Mg2Rh9Zn (space group P4/mmm) by r2SCAN meta-GGA => rhodium 4d density of states at the Fermi energy per eV per rhodium atom 1.26, zinc 3d density of states at the Fermi energy per eV per zinc atom 0.036
CaRhGe (space group P4/nmm) by r2SCAN meta-GGA => calcium 3d density of states at the Fermi energy per eV per calcium atom 0.49, rhodium 4d density of states at the Fermi energy per eV per rhodium atom 0.39, germanium 4s density of states at the Fermi energy per eV per germanium atom 0.030, germanium 4p density of states at the Fermi energy per eV per germanium atom 0.36
Ni4ScBaP4 (space group P4/mmm) by r2SCAN meta-GGA => barium 5d density of states at the Fermi energy per eV per barium atom 0.29, scandium 3d density of states at the Fermi energy per eV per scandium atom 0.49, nickel 3d density of states at the Fermi energy per eV per nickel atom 0.66, phosphorus 3p density of states at the Fermi energy per eV per phosphorus atom 0.41
SrZnGaGe2 (space group I-4m2) by r2SCAN meta-GGA => strontium 4d density of states at the Fermi energy per eV per strontium atom 0.18, zinc 3d density of states at the Fermi energy per eV per zinc atom 0.009, gallium 4s density of states at the Fermi energy per eV per gallium atom 0.089, gallium 4p density of states at the Fermi energy per eV per gallium atom 0.26, germanium 4s density of states at the Fermi energy per eV per germanium atom 0.071, germanium 4p density of states at the Fermi energy per eV per germanium atom 0.18
TaTiB4 (space group Immm) by r2SCAN meta-GGA => titanium 3d density of states at the Fermi energy per eV per titanium atom 0.63, tantalum 5d density of states at the Fermi energy per eV per tantalum atom 0.44, boron 2p density of states at the Fermi energy per eV per boron atom 0.066
Cr3MnRh4 (space group I4/mmm) by r2SCAN meta-GGA => chromium 3d density of states at the Fermi energy per eV per chromium atom 0.91, manganese 3d density of states at the Fermi energy per eV per manganese atom 0.50, rhodium 4d density of states at the Fermi energy per eV per rhodium atom 0.73
AlAu4Mg2Sc (space group R-3m) by r2SCAN meta-GGA => scandium 3d density of states at the Fermi energy per eV per scandium atom 1.18, gold 5d density of states at the Fermi energy per eV per gold atom 0.067, aluminum 3p density of states at the Fermi energy per eV per aluminum atom 0.33
In2Pd8Ge (space group Immm) by r2SCAN meta-GGA => palladium 4d density of states at the Fermi energy per eV per palladium atom 0.24, indium 5s density of states at the Fermi energy per eV per indium atom 0.069, indium 5p density of states at the Fermi energy per eV per indium atom 0.38, germanium 4s density of states at the Fermi energy per eV per germanium atom 0.053, germanium 4p density of states at the Fermi energy per eV per germanium atom 0.41
ZnPdMgSr (space group R3m) by r2SCAN meta-GGA => strontium 4d density of states at the Fermi energy per eV per strontium atom 0.62, palladium 4d density of states at the Fermi energy per eV per palladium atom 0.13, zinc 3d density of states at the Fermi energy per eV per zinc atom 0.005
AgGeIrO6 (space group C2/c) by r2SCAN meta-GGA => silver 4d density of states at the Fermi energy per eV per silver atom 0.22, germanium 4s density of states at the Fermi energy per eV per germanium atom 0.008, germanium 4p density of states at the Fermi energy per eV per germanium atom 0.006, iridium 5d density of states at the Fermi energy per eV per iridium atom 0.19, oxygen 2p density of states at the Fermi energy per eV per oxygen atom 0.081
SnIn2Ca5 (space group I4/mcm) by r2SCAN meta-GGA => calcium 3d density of states at the Fermi energy per eV per calcium atom 0.47, indium 5s density of states at the Fermi energy per eV per indium atom 0.010, indium 5p density of states at the Fermi energy per eV per indium atom 0.94, tin 5s density of states at the Fermi energy per eV per tin atom 0.016, tin 5p density of states at the Fermi energy per eV per tin atom 0.40
AlZn3La3 (space group C2/m) by r2SCAN meta-GGA => lanthanum 5d density of states at the Fermi energy per eV per lanthanum atom 0.95, lanthanum 4f density of states at the Fermi energy per eV per lanthanum atom 0.098, zinc 3d density of states at the Fermi energy per eV per zinc atom 0.011, aluminum 3p density of states at the Fermi energy per eV per aluminum atom 0.33